| crystal | space group | system | functional | remark | result |
|---|---|---|---|---|---|
| sulfur dioxide | No. 41 | under an applied pressure of 1 GPa | HSE06+BSE | - | binding energy of the lowest direct exciton 3.611 eV; energy of the lowest bright exciton 1.433 eV |
| PtNiCu₂ | No. 123 | - | DFT (r2SCAN) | doubtful | mean Fermi velocity 2.722 10⁵ m/s |